Relaxed structures from a DFT study of MoCl5 adsorbed on α-cristobalite SiO2(101) with 4.9 Si-CH3 per nm²

They can include metastable forms and reference structures, such as a clean host or a free molecule. Learned potentials proposed many of the starting structures, and made any amorphous part.

A slab (C8Cl5H32MoO56Si32, net moment 1 μB), relaxed in r2SCAN+rVV10 with the first 40 atoms held:
134
Lattice="12.8567 0 0 -2.0524 12.6918 0 0 0 30" pbc="T T F"
H 7.08 2.814 5
H 3.353 5.987 5
H -0.375 9.16 5
H 8.755 12.333 5
H 1.73 0.184 5.474
H 10.859 3.357 5.474
H 7.132 6.53 5.474
H 3.405 9.703 5.474
O 5.86 1.102 6.332
O 2.133 4.275 6.332
O 11.262 7.448 6.332
O 7.535 10.621 6.332
Si 6.589 2.542 6.355
Si 2.862 5.715 6.355
Si -0.866 8.888 6.355
Si 8.264 12.061 6.355
Si 2.254 0.294 6.843
O 9.267 0.518 6.773
Si 11.383 3.467 6.843
O 5.539 3.691 6.773
Si 7.656 6.64 6.843
O 1.812 6.864 6.773
Si 3.929 9.813 6.843
O 10.941 10.037 6.773
O 0 2.816 6.898
O 9.129 5.989 6.898
O 5.402 9.162 6.898
O 1.675 12.335 6.898
Si 5.232 0.017 7.345
O 2.383 1.84 7.29
Si 1.505 3.19 7.345
O 11.512 5.013 7.29
Si 10.634 6.363 7.345
O 7.785 8.186 7.29
Si 6.907 9.536 7.345
O 4.058 11.358 7.29
O 7.806 2.577 7.414
O 4.078 5.75 7.414
O 0.351 8.923 7.414
O 9.48 12.096 7.414
Si 9.103 1.72 7.84
Si 5.375 4.893 7.842
Si 1.648 8.066 7.839
Si 10.778 11.238 7.847
O 10.408 2.672 7.865
O 6.681 5.846 7.865
O 2.954 9.017 7.865
O -0.774 12.192 7.864
O 5.281 0.648 8.835
O 1.539 3.807 8.841
O 10.689 6.969 8.842
O 6.939 10.155 8.839
O 8.888 1.116 9.317
O 5.161 4.303 9.325
O 1.428 7.468 9.319
O 10.586 10.65 9.338
Si 4.727 0.376 10.325
Si 1.002 3.55 10.341
Si 10.137 6.727 10.337
Si 6.401 9.897 10.336
O 1.908 11.645 10.314
O 0.239 2.128 10.375
O 9.367 5.312 10.392
O 5.651 8.469 10.379
O 9.117 7.92 10.708
O 10.991 0.596 10.834
Si 9.53 1.282 10.787
O 3.699 1.543 10.753
O 7.266 3.776 10.834
Si 5.803 4.457 10.798
O -0.02 4.73 10.761
O 3.537 6.944 10.824
Si 2.078 7.634 10.786
Si -1.649 10.811 10.822
O 5.369 11.065 10.755
O -0.185 10.132 10.899
O 9.691 2.839 11.199
O 5.954 6.01 11.235
O 2.243 9.191 11.197
Si 1.33 10.529 11.339
O -1.504 12.363 11.253
O 5.926 0.391 11.415
Si 12.474 1.002 11.365
O 2.216 3.581 11.411
Si 8.757 4.16 11.357
O 11.34 6.762 11.424
Si 5.022 7.338 11.356
O 7.619 9.945 11.4
O 8.546 0.55 11.836
O 4.83 3.707 11.843
O 1.099 6.909 11.845
Si 8.927 9.08 11.829
Si 3.532 2.733 11.85
Si -0.191 5.921 11.854
O 10.225 10.058 11.864
Si 5.205 12.255 11.851
C 12.38 1.59 13.108
C 8.687 4.677 13.127
C 4.917 7.908 13.109
C 1.377 11.149 13.078
H 11.562 2.307 13.205
H 4.071 8.59 13.216
H 2.187 11.862 13.238
H 7.841 5.347 13.29
H 0.441 11.659 13.317
H 0.439 2.077 13.445
H 5.811 8.434 13.444
H 9.59 5.194 13.454
H 7.858 7.619 13.465
C 8.674 8.342 13.494
H 2.562 1.333 13.636
C 3.345 2.088 13.564
C -0.354 5.277 13.572
C 5.055 11.613 13.569
H 11.71 4.535 13.664
H 4.253 10.883 13.676
H 12.176 0.755 13.783
H 8.546 3.801 13.765
H 4.75 7.059 13.775
H 9.568 7.81 13.827
H 1.508 10.33 13.788
H 4.281 1.634 13.898
H 0.583 4.805 13.878
H 5.992 11.131 13.861
H 8.427 9.095 14.244
H 3.103 2.898 14.256
H -0.564 6.087 14.274
H 4.869 12.429 14.27
Cl -0.906 9.167 14.738
Cl 9.107 11.512 15.796
Cl -0.675 12.274 15.81
Mo 10.976 10.371 16.307
Cl 9.639 8.638 17.031
Cl -1.013 10.46 18.373

A slab (C8Cl5H32MoO56Si32, net moment 1 μB), relaxed in r2SCAN+rVV10 with the first 40 atoms held:
134
Lattice="12.8567 0 0 -2.0524 12.6918 0 0 0 30" pbc="T T F"
H 7.08 2.814 5
H 3.353 5.987 5
H -0.375 9.16 5
H 8.755 12.333 5
H 1.73 0.184 5.474
H 10.859 3.357 5.474
H 7.132 6.53 5.474
H 3.405 9.703 5.474
O 5.86 1.102 6.332
O 2.133 4.275 6.332
O 11.262 7.448 6.332
O 7.535 10.621 6.332
Si 6.589 2.542 6.355
Si 2.862 5.715 6.355
Si -0.866 8.888 6.355
Si 8.264 12.061 6.355
Si 2.254 0.294 6.843
O 9.267 0.518 6.773
Si 11.383 3.467 6.843
O 5.539 3.691 6.773
Si 7.656 6.64 6.843
O 1.812 6.864 6.773
Si 3.929 9.813 6.843
O 10.941 10.037 6.773
O 0 2.816 6.898
O 9.129 5.989 6.898
O 5.402 9.162 6.898
O 1.675 12.335 6.898
Si 5.232 0.017 7.345
O 2.383 1.84 7.29
Si 1.505 3.19 7.345
O 11.512 5.013 7.29
Si 10.634 6.363 7.345
O 7.785 8.186 7.29
Si 6.907 9.536 7.345
O 4.058 11.358 7.29
O 7.806 2.577 7.414
O 4.078 5.75 7.414
O 0.351 8.923 7.414
O 9.48 12.096 7.414
Si 9.104 1.719 7.847
Si 5.375 4.893 7.84
Si 1.648 8.066 7.842
Si 10.777 11.239 7.84
O 10.408 2.673 7.865
O 6.68 5.846 7.865
O 2.954 9.018 7.865
O -0.774 12.19 7.865
O 5.264 0.635 8.839
O 1.554 3.822 8.835
O 10.668 6.979 8.842
O 6.962 10.142 8.842
O 8.912 1.13 9.338
O 5.161 4.29 9.317
O 1.434 7.476 9.325
O 10.557 10.641 9.319
Si 4.725 0.378 10.336
O 0.232 2.127 10.309
Si 0.999 3.549 10.324
Si 10.131 6.724 10.342
Si 6.41 9.9 10.337
O 9.367 5.303 10.38
O 5.64 8.485 10.391
O 1.923 11.642 10.379
O 5.389 11.093 10.707
Si 9.533 1.291 10.822
O 3.694 1.547 10.754
O 7.262 3.769 10.836
Si 5.802 4.455 10.788
O -0.03 4.716 10.753
O 3.539 6.95 10.834
Si 2.076 7.63 10.798
O 9.111 7.906 10.76
O -0.192 10.117 10.824
Si -1.65 10.808 10.786
O 10.998 0.613 10.902
O 5.963 6.012 11.2
O 2.226 9.183 11.235
O -1.483 12.365 11.195
Si 12.514 1.011 11.337
O 9.678 2.844 11.251
O 5.944 0.426 11.4
O 2.197 3.563 11.415
Si 8.746 4.174 11.367
O 11.345 6.755 11.412
Si 5.03 7.334 11.357
O 7.612 9.936 11.424
Si 1.294 10.51 11.357
Si 3.529 2.736 11.85
O 4.817 3.724 11.835
O 1.103 6.879 11.843
O 10.227 10.085 11.846
Si 5.198 12.253 11.828
O 8.549 0.539 11.863
Si -0.196 5.905 11.85
Si 8.938 9.095 11.854
C 12.567 1.636 13.074
C 8.653 4.753 13.114
C 4.961 7.852 13.127
C 1.188 11.081 13.109
H 0.516 2.354 13.227
H 7.831 5.464 13.218
H 0.34 11.76 13.217
H 11.629 2.141 13.316
H 4.117 8.525 13.288
H 9.567 5.245 13.449
H 2.081 11.609 13.444
H 5.865 8.367 13.454
H 4.127 10.796 13.466
C 4.946 11.515 13.493
C 3.38 2.093 13.568
H 11.692 4.506 13.637
C -0.382 5.261 13.564
C 8.775 8.447 13.57
H 2.579 1.362 13.675
H 7.986 7.701 13.658
H 12.706 0.821 13.786
H 8.458 3.914 13.785
H 4.817 6.977 13.765
H 1.023 10.231 13.775
H 5.838 10.979 13.823
H 4.317 1.613 13.86
H 0.554 4.808 13.898
H 9.713 7.979 13.877
H 4.705 12.268 14.245
H 3.192 2.91 14.269
H -0.625 6.071 14.256
H 8.558 9.253 14.274
Cl 8.242 12.324 14.68
Cl 7.469 1.952 15.833
Cl 10.538 2.722 15.813
Mo 9.348 0.804 16.29
Cl 5.973 11.75 17.007
Cl 10.26 0.849 18.339

A slab (C8Cl5H32MoO56Si32, net moment 1 μB), relaxed in r2SCAN+rVV10 with the first 40 atoms held:
134
Lattice="12.8567 0 0 -2.0524 12.6918 0 0 0 30" pbc="T T F"
H 7.08 2.814 5
H 3.353 5.987 5
H -0.375 9.16 5
H 8.755 12.333 5
H 1.73 0.184 5.474
H 10.859 3.357 5.474
H 7.132 6.53 5.474
H 3.405 9.703 5.474
O 5.86 1.102 6.332
O 2.133 4.275 6.332
O 11.262 7.448 6.332
O 7.535 10.621 6.332
Si 6.589 2.542 6.355
Si 2.862 5.715 6.355
Si -0.866 8.888 6.355
Si 8.264 12.061 6.355
Si 2.254 0.294 6.843
O 9.267 0.518 6.773
Si 11.383 3.467 6.843
O 5.539 3.691 6.773
Si 7.656 6.64 6.843
O 1.812 6.864 6.773
Si 3.929 9.813 6.843
O 10.941 10.037 6.773
O 0 2.816 6.898
O 9.129 5.989 6.898
O 5.402 9.162 6.898
O 1.675 12.335 6.898
Si 5.232 0.017 7.345
O 2.383 1.84 7.29
Si 1.505 3.19 7.345
O 11.512 5.013 7.29
Si 10.634 6.363 7.345
O 7.785 8.186 7.29
Si 6.907 9.536 7.345
O 4.058 11.358 7.29
O 7.806 2.577 7.414
O 4.078 5.75 7.414
O 0.351 8.923 7.414
O 9.48 12.096 7.414
Si 9.103 1.72 7.841
Si 5.376 4.893 7.842
Si 1.648 8.065 7.841
Si 10.778 11.239 7.843
O 10.408 2.672 7.865
O 6.681 5.846 7.865
O 2.954 9.017 7.865
O -0.774 12.192 7.865
O 5.282 0.649 8.835
O 1.545 3.8 8.844
O 10.68 6.975 8.842
O 6.944 10.151 8.841
O 8.89 1.119 9.32
O 5.164 4.297 9.323
O 1.431 7.465 9.32
O 10.573 10.646 9.328
Si 4.733 0.365 10.324
Si 1.01 3.543 10.344
Si 10.145 6.715 10.341
Si 6.409 9.883 10.339
O 1.923 11.631 10.303
O 0.244 2.122 10.381
O 9.386 5.292 10.379
O 5.661 8.454 10.375
O 9.114 7.89 10.745
O 10.994 0.589 10.833
Si 9.532 1.275 10.791
O 3.699 1.524 10.762
O 7.275 3.769 10.828
Si 5.81 4.446 10.795
O -0.01 4.722 10.76
O 3.543 6.938 10.822
Si 2.083 7.625 10.788
Si -1.644 10.8 10.801
O 5.375 11.047 10.763
O -0.18 10.12 10.852
O 9.693 2.827 11.22
O 5.959 5.997 11.235
O 2.245 9.182 11.2
O -1.495 12.351 11.239
Si 1.326 10.517 11.32
O 5.933 0.38 11.413
Si 12.48 0.988 11.359
O 2.224 3.568 11.415
Si 8.765 4.156 11.356
O 11.354 6.753 11.417
Si 5.03 7.327 11.354
O 7.625 9.925 11.408
O 8.552 0.533 11.836
O 4.841 3.69 11.839
O 1.111 6.893 11.848
Si 8.939 9.073 11.844
O 10.236 10.051 11.849
Si 3.54 2.719 11.854
Si -0.182 5.91 11.857
Si 5.209 12.241 11.853
C 12.392 1.549 13.115
C 8.688 4.707 13.115
C 4.934 7.895 13.108
C 1.326 11.13 13.058
H 11.573 2.262 13.23
H 4.104 8.598 13.22
H 0.451 11.759 13.237
H 7.842 5.383 13.253
H 2.211 11.722 13.292
H 9.589 5.23 13.437
H 5.842 8.396 13.444
H 0.451 2.035 13.453
C 8.741 8.401 13.546
C 3.367 2.086 13.574
H 11.713 4.505 13.642
C -0.357 5.255 13.568
H 7.957 7.645 13.593
C 5.051 11.606 13.574
H 2.569 1.35 13.669
H 4.254 10.872 13.682
H 12.19 0.702 13.774
H 8.539 3.848 13.773
H 4.745 7.047 13.77
H 1.293 10.293 13.756
H 4.299 1.61 13.889
H 0.581 4.791 13.882
H 9.673 7.931 13.871
H 5.988 11.13 13.873
H 3.162 2.906 14.265
H -0.586 6.057 14.273
H 8.494 9.19 14.259
H 4.856 12.425 14.27
Cl 11.134 10.545 14.986
Cl 1.145 8.135 15.706
Cl 10.954 7.606 16.424
Mo -0.508 9.448 16.467
Cl 1.021 11.16 16.678
Cl -0.896 9.604 18.669

A slab (C8Cl5H32MoO56Si32, net moment 1 μB), relaxed in r2SCAN+rVV10 with the first 40 atoms held:
134
Lattice="12.8567 0 0 -2.0524 12.6918 0 0 0 30" pbc="T T F"
H 7.08 2.814 5
H 3.353 5.987 5
H -0.375 9.16 5
H 8.755 12.333 5
H 1.73 0.184 5.474
H 10.859 3.357 5.474
H 7.132 6.53 5.474
H 3.405 9.703 5.474
O 5.86 1.102 6.332
O 2.133 4.275 6.332
O 11.262 7.448 6.332
O 7.535 10.621 6.332
Si 6.589 2.542 6.355
Si 2.862 5.715 6.355
Si -0.866 8.888 6.355
Si 8.264 12.061 6.355
Si 2.254 0.294 6.843
O 9.267 0.518 6.773
Si 11.383 3.467 6.843
O 5.539 3.691 6.773
Si 7.656 6.64 6.843
O 1.812 6.864 6.773
Si 3.929 9.813 6.843
O 10.941 10.037 6.773
O 0 2.816 6.898
O 9.129 5.989 6.898
O 5.402 9.162 6.898
O 1.675 12.335 6.898
Si 5.232 0.017 7.345
O 2.383 1.84 7.29
Si 1.505 3.19 7.345
O 11.512 5.013 7.29
Si 10.634 6.363 7.345
O 7.785 8.186 7.29
Si 6.907 9.536 7.345
O 4.058 11.358 7.29
O 7.806 2.577 7.414
O 4.078 5.75 7.414
O 0.351 8.923 7.414
O 9.48 12.096 7.414
Si 9.103 1.72 7.84
Si 5.375 4.893 7.842
Si 1.648 8.066 7.839
Si 10.779 11.238 7.847
O 10.408 2.672 7.865
O 6.681 5.846 7.865
O 2.954 9.017 7.865
O -0.774 12.192 7.864
O 5.281 0.649 8.835
O 1.539 3.805 8.842
O 10.689 6.97 8.842
O 6.939 10.155 8.839
O 8.888 1.116 9.317
O 5.161 4.303 9.325
O 1.428 7.468 9.319
O 10.587 10.649 9.338
Si 4.727 0.376 10.324
Si 1.002 3.551 10.342
Si 10.137 6.726 10.337
Si 6.4 9.896 10.336
O 1.908 11.645 10.309
O 0.238 2.129 10.38
O 9.368 5.31 10.39
O 5.651 8.468 10.378
O 9.116 7.918 10.708
O 10.99 0.596 10.835
Si 9.53 1.282 10.787
O 3.698 1.542 10.754
O 7.267 3.777 10.834
Si 5.803 4.457 10.798
O -0.018 4.732 10.76
O 3.536 6.943 10.824
Si 2.077 7.634 10.786
Si -1.649 10.81 10.822
O 5.368 11.064 10.755
O -0.184 10.132 10.902
O 9.691 2.838 11.2
O 5.954 6.009 11.236
O 2.244 9.191 11.196
Si 1.332 10.53 11.337
O -1.504 12.362 11.253
O 5.925 0.39 11.415
Si 12.474 1.001 11.367
O 2.216 3.582 11.412
Si 8.757 4.16 11.357
O 11.34 6.762 11.424
Si 5.022 7.337 11.356
O 7.619 9.944 11.4
O 8.545 0.549 11.835
O 4.831 3.706 11.843
O 1.098 6.91 11.846
Si 8.926 9.079 11.828
Si 3.532 2.732 11.851
Si -0.191 5.921 11.854
O 10.224 10.056 11.863
Si 5.205 12.254 11.85
C 12.378 1.581 13.113
C 8.689 4.679 13.126
C 4.916 7.909 13.108
C 1.385 11.155 13.075
H 11.558 2.296 13.214
H 4.068 8.589 13.215
H 2.191 11.873 13.227
H 7.844 5.351 13.287
H 0.448 11.66 13.317
H 5.809 8.437 13.443
H 0.436 2.07 13.451
H 9.592 5.195 13.453
H 7.853 7.624 13.467
C 8.673 8.341 13.494
H 2.561 1.333 13.637
C 3.345 2.088 13.564
C -0.354 5.274 13.57
C 5.055 11.613 13.569
H 11.713 4.53 13.66
H 4.254 10.882 13.677
H 12.177 0.743 13.784
H 8.545 3.804 13.765
H 4.75 7.06 13.775
H 9.564 7.804 13.824
H 1.525 10.34 13.787
H 4.28 1.634 13.899
H 0.584 4.804 13.876
H 5.992 11.132 13.861
H 8.432 9.095 14.245
H 3.102 2.898 14.256
H -0.568 6.082 14.274
H 4.868 12.43 14.27
Cl -0.892 9.156 14.686
Cl 9.14 11.477 15.832
Cl -0.649 12.248 15.815
Mo 11.018 10.33 16.294
Cl 9.693 8.587 17.013
Cl -0.927 10.378 18.343

A slab (C8Cl5H32MoO56Si32, net moment 1 μB), relaxed in r2SCAN+rVV10 with the first 40 atoms held:
134
Lattice="12.8567 0 0 -2.0524 12.6918 0 0 0 30" pbc="T T F"
H 7.08 2.814 5
H 3.353 5.987 5
H -0.375 9.16 5
H 8.755 12.333 5
H 1.73 0.184 5.474
H 10.859 3.357 5.474
H 7.132 6.53 5.474
H 3.405 9.703 5.474
O 5.86 1.102 6.332
O 2.133 4.275 6.332
O 11.262 7.448 6.332
O 7.535 10.621 6.332
Si 6.589 2.542 6.355
Si 2.862 5.715 6.355
Si -0.866 8.888 6.355
Si 8.264 12.061 6.355
Si 2.254 0.294 6.843
O 9.267 0.518 6.773
Si 11.383 3.467 6.843
O 5.539 3.691 6.773
Si 7.656 6.64 6.843
O 1.812 6.864 6.773
Si 3.929 9.813 6.843
O 10.941 10.037 6.773
O 0 2.816 6.898
O 9.129 5.989 6.898
O 5.402 9.162 6.898
O 1.675 12.335 6.898
Si 5.232 0.017 7.345
O 2.383 1.84 7.29
Si 1.505 3.19 7.345
O 11.512 5.013 7.29
Si 10.634 6.363 7.345
O 7.785 8.186 7.29
Si 6.907 9.536 7.345
O 4.058 11.358 7.29
O 7.806 2.577 7.414
O 4.078 5.75 7.414
O 0.351 8.923 7.414
O 9.48 12.096 7.414
Si 9.102 1.719 7.842
Si 5.376 4.892 7.843
Si 1.648 8.065 7.839
Si 10.778 11.239 7.842
O 10.408 2.671 7.865
O 6.68 5.845 7.865
O 2.952 9.02 7.867
O -0.772 12.19 7.865
O 5.278 0.654 8.832
O 1.548 3.799 8.842
O 10.679 6.971 8.845
O 6.94 10.152 8.842
O 8.883 1.117 9.318
O 5.161 4.295 9.323
O 1.427 7.474 9.322
O 10.585 10.634 9.324
Si 4.745 0.36 10.323
Si 1.007 3.526 10.338
Si 10.146 6.693 10.345
O 5.673 8.424 10.345
Si 6.409 9.861 10.338
O 1.953 11.603 10.267
O 0.246 2.104 10.366
O 9.398 5.264 10.365
O 10.994 0.579 10.815
Si 9.53 1.256 10.79
O 3.687 1.486 10.777
O 7.273 3.759 10.822
Si 5.806 4.429 10.796
O -0.021 4.697 10.752
O 3.547 6.932 10.811
Si 2.079 7.592 10.792
O 9.108 7.855 10.767
Si -1.662 10.8 10.809
O 5.361 11.006 10.781
O -0.182 10.129 10.867
O 9.681 2.805 11.234
O 2.227 9.157 11.225
Si 1.333 10.489 11.24
O -1.499 12.347 11.23
O 5.948 5.976 11.251
Si 5.035 7.318 11.347
O 5.948 0.366 11.398
Si 12.476 0.981 11.354
O 2.223 3.549 11.408
Si 8.763 4.142 11.351
O 11.355 6.727 11.423
O 7.622 9.898 11.408
O 8.561 0.493 11.829
O 4.84 3.654 11.83
O 1.116 6.847 11.839
O 10.227 10.031 11.835
Si 3.531 2.695 11.86
Si -0.185 5.875 11.862
Si 8.935 9.049 11.857
Si 5.209 12.215 11.86
C 12.377 1.536 13.108
C 8.684 4.717 13.101
C 4.932 7.928 13.083
Cl 1.424 11.298 13.137
H 11.547 2.234 13.23
H 7.893 5.462 13.209
H 4.101 8.63 13.175
H 9.616 5.17 13.439
H 5.837 8.442 13.407
H 0.429 2.029 13.452
C 3.349 2.081 13.585
H 11.721 4.457 13.642
C -0.335 5.193 13.563
C 8.736 8.405 13.568
C 5.031 11.611 13.589
H 2.547 1.348 13.681
H 7.859 7.764 13.661
H 4.205 10.909 13.698
H 12.193 0.675 13.756
H 8.45 3.88 13.763
H 0.601 4.698 13.832
H 4.742 7.101 13.77
H 4.279 1.602 13.901
H 9.611 7.819 13.853
H 5.952 11.117 13.906
Cl -0.644 8.796 14.238
H 3.147 2.912 14.265
H -0.515 5.986 14.289
H 8.643 9.226 14.281
H 4.854 12.454 14.261
Cl 2.241 8.601 15.611
Cl -1.136 11.59 15.726
H 2.758 11.211 15.895
H 1.404 12.412 15.926
Mo 0.355 9.859 15.974
C 1.753 11.432 16.235
H 1.698 11.345 17.335
Cl -0.334 9.007 17.893

A slab (C8Cl5H32MoO56Si32, net moment 1 μB), relaxed in r2SCAN+rVV10 with the first 40 atoms held:
134
Lattice="12.8567 0 0 -2.0524 12.6918 0 0 0 30" pbc="T T F"
H 7.08 2.814 5
H 3.353 5.987 5
H -0.375 9.16 5
H 8.755 12.333 5
H 1.73 0.184 5.474
H 10.859 3.357 5.474
H 7.132 6.53 5.474
H 3.405 9.703 5.474
O 5.86 1.102 6.332
O 2.133 4.275 6.332
O 11.262 7.448 6.332
O 7.535 10.621 6.332
Si 6.589 2.542 6.355
Si 2.862 5.715 6.355
Si -0.866 8.888 6.355
Si 8.264 12.061 6.355
Si 2.254 0.294 6.843
O 9.267 0.518 6.773
Si 11.383 3.467 6.843
O 5.539 3.691 6.773
Si 7.656 6.64 6.843
O 1.812 6.864 6.773
Si 3.929 9.813 6.843
O 10.941 10.037 6.773
O 0 2.816 6.898
O 9.129 5.989 6.898
O 5.402 9.162 6.898
O 1.675 12.335 6.898
Si 5.232 0.017 7.345
O 2.383 1.84 7.29
Si 1.505 3.19 7.345
O 11.512 5.013 7.29
Si 10.634 6.363 7.345
O 7.785 8.186 7.29
Si 6.907 9.536 7.345
O 4.058 11.358 7.29
O 7.806 2.577 7.414
O 4.078 5.75 7.414
O 0.351 8.923 7.414
O 9.48 12.096 7.414
Si 9.103 1.719 7.841
Si 5.375 4.892 7.84
Si 1.649 8.066 7.843
Si 10.777 11.239 7.84
O 10.408 2.672 7.866
O 6.68 5.845 7.865
O 2.954 9.019 7.865
O -0.774 12.191 7.865
O 5.274 0.635 8.841
O 1.547 3.804 8.842
O 10.675 6.976 8.843
O 6.956 10.159 8.839
O 8.889 1.12 9.322
O 5.161 4.289 9.319
O 1.446 7.476 9.328
O 10.56 10.636 9.318
Si 4.743 0.351 10.338
Si 1.012 3.526 10.338
Si 10.142 6.696 10.34
O 5.667 8.443 10.327
Si 6.419 9.872 10.332
O 1.946 11.611 10.349
O 0.263 2.097 10.359
O 9.392 5.267 10.358
O 11.002 0.583 10.82
Si 9.539 1.263 10.792
O 3.708 1.511 10.776
O 7.275 3.755 10.821
Si 5.813 4.438 10.787
O -0.026 4.684 10.766
O 3.552 6.943 10.845
Si 2.085 7.618 10.804
O 9.106 7.855 10.772
O -0.179 10.104 10.808
Si -1.643 10.783 10.785
O 5.381 11.028 10.768
O 9.69 2.813 11.234
O 5.969 5.991 11.216
O -1.49 12.334 11.221
Si 12.492 0.972 11.343
Si 8.764 4.145 11.346
Si 5.053 7.329 11.333
O 2.228 9.165 11.259
Si 1.304 10.502 11.345
O 5.956 0.382 11.411
O 2.225 3.558 11.411
O 11.353 6.727 11.415
O 7.625 9.894 11.413
O 8.572 0.506 11.839
O 4.842 3.691 11.838
O 1.113 6.849 11.835
O 10.245 10.031 11.833
Si 3.544 2.716 11.853
Si -0.187 5.88 11.855
Si 8.948 9.057 11.855
Si 5.219 12.227 11.853
C 12.414 1.54 13.098
C 8.68 4.725 13.096
C 5.032 7.926 13.079
C 1.188 11.13 13.073
H 0.457 11.939 13.104
H 11.566 2.214 13.228
H 7.866 5.445 13.203
H 4.151 8.547 13.25
H 5.914 8.515 13.331
H 0.457 2.072 13.41
H 9.6 5.209 13.426
H 2.134 11.514 13.456
C 3.368 2.095 13.578
H 11.725 4.468 13.645
C -0.364 5.237 13.572
C 8.788 8.433 13.581
C 5.039 11.589 13.572
H 2.563 1.369 13.681
H 7.987 7.703 13.691
H 0.843 10.342 13.745
H 4.244 10.848 13.653
H 12.271 0.687 13.765
H 8.475 3.885 13.764
H 4.983 7.075 13.763
H 4.296 1.615 13.898
H 0.583 4.8 13.898
H 9.723 7.955 13.883
H 5.971 11.116 13.889
H 3.164 2.922 14.262
H -0.614 6.043 14.265
H 8.598 9.258 14.271
H 4.823 12.403 14.267
Cl 1.678 7.967 14.93
Cl 3.514 5.411 15.691
Cl 4.207 9.215 16.431
Mo 3.021 7.339 16.691
Cl 1.237 7.433 18.037
Cl 4.324 6.789 18.512

A slab (C8Cl5H32MoO56Si32, net moment 1 μB), relaxed in r2SCAN+rVV10 with the first 40 atoms held:
134
Lattice="12.8567 0 0 -2.0524 12.6918 0 0 0 30" pbc="T T F"
H 7.08 2.814 5
H 3.353 5.987 5
H -0.375 9.16 5
H 8.755 12.333 5
H 1.73 0.184 5.474
H 10.859 3.357 5.474
H 7.132 6.53 5.474
H 3.405 9.703 5.474
O 5.86 1.102 6.332
O 2.133 4.275 6.332
O 11.262 7.448 6.332
O 7.535 10.621 6.332
Si 6.589 2.542 6.355
Si 2.862 5.715 6.355
Si -0.866 8.888 6.355
Si 8.264 12.061 6.355
Si 2.254 0.294 6.843
O 9.267 0.518 6.773
Si 11.383 3.467 6.843
O 5.539 3.691 6.773
Si 7.656 6.64 6.843
O 1.812 6.864 6.773
Si 3.929 9.813 6.843
O 10.941 10.037 6.773
O 0 2.816 6.898
O 9.129 5.989 6.898
O 5.402 9.162 6.898
O 1.675 12.335 6.898
Si 5.232 0.017 7.345
O 2.383 1.84 7.29
Si 1.505 3.19 7.345
O 11.512 5.013 7.29
Si 10.634 6.363 7.345
O 7.785 8.186 7.29
Si 6.907 9.536 7.345
O 4.058 11.358 7.29
O 7.806 2.577 7.414
O 4.078 5.75 7.414
O 0.351 8.923 7.414
O 9.48 12.096 7.414
Si 9.103 1.719 7.843
Si 5.375 4.892 7.842
Si 1.649 8.065 7.843
Si 10.777 11.238 7.838
O 10.41 2.67 7.866
O 6.68 5.845 7.864
O 2.953 9.018 7.865
O -0.776 12.193 7.868
O 5.266 0.64 8.839
O 1.554 3.827 8.831
O 10.674 6.974 8.843
O 6.956 10.145 8.843
O 8.903 1.115 9.324
O 5.163 4.288 9.319
O 1.435 7.471 9.325
O 10.556 10.644 9.321
Si 4.743 0.35 10.338
O 0.28 2.097 10.284
Si 1.026 3.542 10.326
Si 10.149 6.706 10.346
Si 6.423 9.873 10.342
O 1.96 11.601 10.341
O 9.385 5.287 10.382
O 5.68 8.442 10.374
O 11.007 0.605 10.839
Si 9.527 1.278 10.803
O 3.692 1.488 10.791
O 7.279 3.757 10.819
Si 5.812 4.429 10.79
O -0.029 4.674 10.772
O 3.554 6.937 10.814
Si 2.085 7.604 10.797
O 9.129 7.883 10.771
O -0.175 10.111 10.805
Si -1.64 10.777 10.784
O 5.385 11.037 10.752
Si 12.514 0.975 11.242
O 9.691 2.826 11.223
O 5.962 5.98 11.229
O -1.488 12.341 11.213
O 2.226 9.153 11.252
Si 1.316 10.495 11.337
O 5.961 0.389 11.402
O 2.232 3.55 11.395
Si 8.761 4.154 11.362
O 11.37 6.735 11.409
Si 5.042 7.314 11.352
O 7.637 9.916 11.415
O 8.571 0.505 11.841
O 4.846 3.666 11.83
O 1.126 6.833 11.837
Si 5.218 12.225 11.85
Si 3.54 2.703 11.866
Si -0.184 5.873 11.866
Si 8.951 9.071 11.865
O 10.251 10.052 11.85
C 8.676 4.703 13.119
C 4.958 7.874 13.106
C 1.2 11.123 13.065
H 0.454 11.92 13.094
Cl 12.546 1.722 13.157
H 4.159 8.609 13.223
H 7.829 5.378 13.257
H 9.578 5.224 13.44
H 5.886 8.334 13.449
H 2.137 11.537 13.438
C 5.012 11.551 13.547
C 3.351 2.112 13.596
C -0.373 5.246 13.583
C 8.791 8.435 13.583
H 4.142 10.898 13.616
H 2.474 1.478 13.725
H 11.686 4.509 13.669
H 8.011 7.68 13.676
H 0.877 10.331 13.744
H 8.533 3.841 13.775
H 4.734 7.029 13.76
H 5.889 10.962 13.819
H 4.236 1.551 13.903
H 0.552 4.765 13.907
H 9.734 7.979 13.893
H 10.562 11.413 14.199
H 3.244 2.963 14.273
H -0.583 6.068 14.271
H 8.565 9.251 14.274
H 4.906 12.351 14.282
H -0.846 12.134 15.012
Cl 8.107 12.121 14.998
C -1.862 11.775 15.127
H 10.963 10.975 15.89
Cl 10.821 2.363 16.044
Mo 11.809 0.33 16.305
Cl 0.925 1.42 16.736
Cl 9.296 12.145 18.279
